Simulation summary

1. monoclinic HfO₂ (P2₁/c), hydrogen interstitial defect complexed with a hydrogen interstitial defect (Hᵢ–Hᵢ), net spin 0 μB at charge 0 and 1 μB at charge -1: r2SCAN (remark: one charge is never the lowest (negative U); one vibration describes it poorly; one charge would lose its carrier to a band; from an extrapolated curve; such values missed their lab check) Huang–Rhys factor S for relaxation in charge state -1 from the geometry of charge state 0 16